Q: What does r²SCAN give for Y2Ca3Sb4 (#19)?
A: The magnetization M is 0.0 μB per atom.